We ran B3LYP-D4/C-PCM on the second intermediate in the aqueous cleavage of the Si-Si bond of Si(OH)-Si at a corner of a ten-atom cage cut from silicon and capped with H, as on a (111) face (a cluster model of silicon) by HF (3 further explicit waters, etchant at 1 mol/L, associative path; at this point: with the bond broken and a new group on the center) and found that its silicon–silicon separation along the bond to the leaving group is 4.146 Å, its length of the new Si-F bond is 1.641 Å and its angle between the newly bound group and the leaving group at the reaction center is 143 °.